## N vacancy complexed with added fluorine near the interface of a Si3N4 film with its Si(001) substrate, distance from interface 1 into the amorphous Si3N4: 2.1 Å
r²SCAN results
remark: one site in one model; includes a wider rearrangement of the stack; the defect moves or rebonds away from this site; not checked against measurements
E_B for F relative to F_i 4.5 Å into a-Si3N4 (E_F at Si midgap, E_B > 0 bound): 4.38 eV
F binding energy (positive if bound) relative to interstitial F 4.5 Å into amorphous Si3N4, Fermi level at the CBM of Si: 4.00 eV